First-principles data

CN* → C* + N* on Ru(10-11) / r²SCAN+rVV10//rev-vdW-DF2 (remark: not checked against measurements) / reaction energy at infinite separation of the adsorbed species: -1.04 eV
hexagonal wurtzite Al0.67Sc0.33N(0001) slab between the Ti-terminated (111) surfaces of two TiN electrodes shorted together, 8 cation planes thick, ordered alloy with zigzag chains of the rarer cation, rock-salt TiN strained to fit the film, abrupt single-domain model, with 2/3 N added for each outermost cation at its top interface, polarized away from the top interface, planes counted from the interface that the polarization points away from / r²SCAN+rVV10 (remark: not checked against measurements; the electrode is strained by up to 5.6%; an electrode reconstructed) / average cation charge from Bader analysis in cation layer 7: 2.22 e / average cation charge from Bader analysis in cation layer 8: 1.76 e
gaseous OsI4, name: osmium tetraiodide / ωB97M-V without VV10//ωB97X-D3(BJ) (remark: not checked against measurements) / orientationally averaged static electronic polarizability: 29.8 Å^3
a Si dangling bond (backed by one Ge, one O and one Si) with added F near the interface of HfO2/SiO2 on Si0.5Ge0.5(001) strained to Si, 0.6 Å into the Si0.5Ge0.5 from interface 1, the upper (001) face of Si0.5Ge0.5 against SiO2 / r²SCAN (remark: one site in one model; the site was built around H, so may be tight; a lower structure may be missing; not checked against measurements) / defect passivation energy with a reservoir of F2 molecules and a mid-gap Fermi level in Si0.5Ge0.5 (negative for an exothermic reaction): -5.30 eV / passivation reaction energy (negative if exothermic) from HF, releasing 1/2 H2 (Fermi level at mid-gap of Si0.5Ge0.5): -2.48 eV
4H-SiC(0001), with one H on each top Si atom, after replacing 3.1 H per nm² by F, reaction H(surface) + HF(g) → F(surface) + H2(g), 0.98 nm² cell / HSE06//r²SCAN+rVV10 (remark: r2SCAN+rVV10 missed its lab check on metals; on the hexagonally stacked one of this polytype's two terraces) / mean energy change of the reaction on going from zero to this coverage: -1.16 eV / average ΔE of reaction over the coverage range from 1.0 per nm² to the present coverage: -1.15 eV
HfSiO4 (No. 141), (B_Si–F_O) defect complex, charge 0, Cs symmetry, atom: the defect's F, with 2 Hf, 1 B and 2 O as neighbours / r²SCAN / largest eigenvalue of the on-site force-constant matrix (all other atoms held fixed): 15.3 eV/Å² / intermediate principal value of the onsite force-constant tensor Φ_ii (all other atoms clamped): 8.55 eV/Å² / on-site force constant along the softest direction (all other atoms fixed): 2.74 eV/Å²
MgO (Fm-3m), Sn on Mg's site, charge +2, atom: Mg with 6 O at 2.04 to 2.16 Å, 3.1 Å from the defect / PBEsol ΔSCF on r²SCAN geometries (remark: such values missed their lab check, which had only other elements; the frozen core may make Mg's shifts 10 to 20% too large) / Mg 2p core-level binding energy shift from the defect-free crystal: 0.85 eV
a Si dangling bond (backed by two Si and one Ge) near the interface of SiO2 on Si0.5Ge0.5(001) strained to Si, 0.8 Å into the Si0.5Ge0.5 from interface 2, total charge 0, reaction: Si• + HF → Si-F + H / r²SCAN + transition-state theory with a kT/h prefactor (remark: one path at one site in one model; the released atom ends up bonded, not free; not checked against measurements) / log10 k_f (k_f in s⁻¹, ZPE-corrected) at 125 °C: -0.3 / log10 k_f (k_f in s⁻¹, ZPE-corrected) at 400 °C: 5.3 / log10 k_r (s⁻¹, ZPE-corrected, T = 125 °C): -12.3 / log10 k_r (s⁻¹, ZPE-corrected, T = 400 °C): -1.8
gas-phase dissociative ionization e⁻ + ZrCl3(OEt) → ZrCl3 + OEt⁺ (rearranged) + 2 e⁻ / r²SCAN-D4//ωB97X-D3(BJ) (remark: not checked against measurements) / thermodynamic threshold energy at 0 K: 11.27 eV
Si36F8O68 model of FSG (SiOF) containing 7 atom % F, reaction Si-F + HBr → Si-Br + HF of one molecule with one Si-F bond, at one 1.58 Å bond picked for a low transition state, with the attacked Si bonded to 1 F and 3 O, and the leaving F to 1 Si / rev-vdW-DF2 on r²SCAN+rVV10 geometries (remark: not checked against measurements; the glass is a bond-switching model) / pre-reactive complex energy relative to the separated reactants (free molecule and empty glass): -0.41 eV
La_Hf + V_O complex at the (110)-plane 180° domain wall in Pca2₁ orthorhombic HfO2, with the tetragonal pattern reversed and the polar layers in register, charge +1, defect at (0, 0, 0) and (0.25, -0.25, 0.25) of the non-polar parent's cell, 3-fold O site, one defect per 73 Å² of wall, wall moving with oxygen crossing the cation plane / r²SCAN on r²SCAN+rVV10 geometries (remark: not checked against measurements; depends on the cell's width) / domain-wall motion barrier without the defect, for the same wall area: 0.283 eV
cleavage of the Ru(CO)–H bond in gas-phase RuH(CO) / ωB97M-V//ωB97X-D3(BJ) (remark: not checked against measurements) / bond dissociation energy (BDE) at 0 K: 2.80 eV
MoF6 adsorbed on hydroxylated α-Al2O3(0001), with 15.3 bridging OH per nm², coverage 0.73 per nm², intact / rev-vdW-DF2//r²SCAN+rVV10 (remark: not checked against measurements; a bond of the surface opens) / ΔE_ads (negative means binding): -0.63 eV
Y-doped wurtzite GaN with Y on 8.33% of cation sites, (0001) film at -3% biaxial strain, one quasi-random Ga44Y4N48 cell, single domain / LDA (remark: not checked against measurements) / elastic stiffness constant C11: 359 GPa / elastic stiffness constant C12: 174 GPa / elastic stiffness constant C13: 130 GPa / elastic stiffness constant C33: 398 GPa / elastic stiffness constant C44: 74 GPa
bare (110) face of RuAl, O atom (bonded to C, and to Ru of the surface; one of 3 alike) of intact adsorbed Mo(CO)6, coverage 1.00 per nm² / r²SCAN ΔSCF on r²SCAN+rVV10 geometries (remark: its lab check passed, but had no case like this; at best metastable, as a reacted form is lower) / BE(O 1s) relative to the Fermi edge with single-line experimental calibration: 531.03 eV
AlN, Y_Al, charge 0, atom: Al with 4 N at 1.89 to 1.95 Å, 4.9 Å from the defect / r²SCAN / net Bader charge on Al in the ground state: 2.40 e / Δq_Bader(Al) relative to the pristine bulk: 0.00 e
amorphous mixed oxide of indium, gallium and zinc in the atomic proportions 3:1:1, O atom (bonded to 3 In and 1 Ga at 1.86 to 2.60 Å), defect-free, quenched sample 3 / r²SCAN with semicore states (remark: such values missed their lab check; a learned potential made the glass) / nuclear quadrupole coupling constant C_Q of ¹⁷O: -3.71 MHz
GaN, Ni_Ga, charge 0, spin 3/2, about C3v symmetry, nucleus: Ga with 4 N at 1.94 to 1.96 Å, 3.17 Å from the atom with the most spin, mean of 3 alike, the higher in isotropic coupling's size of 2 such / PBEsol on HSE06 geometries / ⁶⁹Ga quadrupole coupling constant: 3.38 MHz / net unpaired spin inside the atomic Voronoi polyhedron: 0.008 electrons
clean Mo(110) single-crystal surface, ordered monolayer of the alkyne C14H26 (R-C≡CH → RCC* + ½ H2, R = dodecyl), 3.58 molecules per nm², 1 per cell / r²SCAN+rVV10 on rev-vdW-DF2 geometries (remark: this kind of calculation missed its lab check; such changes were mostly too negative) / work-function modification Δϕ due to the coating: -0.89 eV
corundum-type Ga2O3, Na_i / HSE06 (remark: a lower state may be missing; this method missed its lab check) / maximum stable charge state: 1 e / q_min (lowest stable charge state): 0.00 e
β-ZrF4(100), top Zr atom (originally bonded to 6 F) carrying 4 CH3 (the surface has 4 F fewer), 1.54 nm² cell / r²SCAN+rVV10 / Zr Bader charge: 2.42 e / sum of the Bader charges of the ligands: -1.94 e / outward displacement Δz of the zirconium atom: 0.50 Å / shortest Zr–surface bond length: 2.18 Å / number of surface bonds retained by the Zr atom: 3
SiGe:P (F-43m, N_P = 3.7×10²⁰ cm⁻³, 1.56% of Ge sites), ordered alloy, periodic array of neutral dopants, at the undoped r2SCAN lattice, no spin-orbit coupling / LAK on r²SCAN geometries (remark: the same calculation in HSE06 missed its lab check) / calculated change in the gap between the host-like VBM and CBM on doping: -0.020 eV
bare TiN(100), ordered monolayer of the carboxylic acid C5H10O2 (R-COOH → RCOO* + ½ H2, R = butyl), 4.48 molecules per nm², 2 per cell / rev-vdW-DF2 / number of gauche dihedrals in the tail chains: 0 per cell / mean count of surface attachment bonds: 2 per molecule / average length of the bonds between the molecule's oxygen and surface titanium: 2.07 Å
gas-phase reaction HfCp(NMe2)3 + H2O → HfCp(NMe2)2(OH) + HNMe2 / transition-state theory on r²SCAN-D4//PBE0-D3(BJ) (remark: not checked against measurements; the reactants first form a complex; the barrier from the reactants' complex may be much higher) / log10 of the pseudo-first-order rate constant in s⁻¹ at 100 Pa of co-reactant and 200 °C: 2.7 / log10 of the pseudo-first-order rate constant in s⁻¹ at 100 Pa of co-reactant and 300 °C: 2.5 / log10 of the pseudo-first-order rate constant in s⁻¹ at 100 Pa of co-reactant and 400 °C: 2.4